crystal  space group  case  method  formation energy [eV per atom]  expt.
CuO5Sc3  No. 31  -  r2SCAN  -3.2  -
Ca3Se5Si  No. 5  -  r2SCAN  -1.6  -
Mn4Ni5Cu6Al  P4/mmm  -  r2SCAN  -0.1  -
SrHgSn  P3m1  -  r2SCAN+rVV10  -0.6  -
Fe2Rh2H  Cmce  -  r2SCAN  -0.1  -
GaLuO  No. 147  -  r2SCAN  -2.3  -
CaIr5Si3  No. 63  -  r2SCAN  -0.6  -
La3O7Os  No. 63  -  r2SCAN  -3.0  -
Cs2HSb  No. 107  -  r2SCAN+rVV10  -0.5  -
zinc metagermanate ilmenite  -  -  r2SCAN+U  -1.8  -
Ge3W4  No. 129  -  r2SCAN  0.1  -
AgNi2Pd2Pt  No. 123  -  r2SCAN  -0.1  -
trimagnesium dinitride (Mg3N2)  No. 167  no spin  r2SCAN  -0.9  Mg3N2 (Ia-3): formation enthalpy -461.8 kJ/mol (298 K)
HfTi2  No. 191  -  r2SCAN  0.0  -
IrO4Sn  No. 13  -  r2SCAN+rVV10  -1.3  -
MgZnO2  Pmc21  -  r2SCAN  -2.3  -
BaIrLuO6Rb  No. 216  -  r2SCAN  -2.3  -
4H-barium rhodate  -  -  PBEsol  -1.7  -
B2Ni5O10Zr  No. 26  -  HSE06  -2.1  -
GeSi2Te5  No. 14  -  HSE06+D3  0.0  -
Ag6BaV  No. 129  -  r2SCAN  0.1  -
Hf2Mo2N  P4/mmm  -  r2SCAN  -0.8  -
H18Mg3W2  No. 147  -  r2SCANh  -0.1  -
AlFeGa2  No. 113  -  r2SCAN  -0.1  -
nitrate of potash phase IV  -  -  r2SCAN  -1.1  formation enthalpy -492.5 kJ/mol (298 K)
Zn2SnSiN4  P21  -  r2SCAN+rVV10  -0.6  -
MgMo2N4  No. 166  -  r2SCAN  -0.8  -
Ba2O3  No. 194  -  r2SCAN  -2.2  -
InMgN3Zr  No. 4  -  r2SCAN  -1.0  -
B4Ta2Zr  No. 71  no spin  r2SCAN  -0.9  -
CCuFe  No. 2  -  r2SCAN  0.0  -
As2GeSr5  No. 14  no spin  r2SCAN  -1.1  -